- bcc W(110) surface, 17.9 Å thick: MACE-MPA-0 (machine-learned potential) surface energy per unit area 3.3 J m-2 [measured: W (Im-3m): mean surface energy = 2.9 J/m²]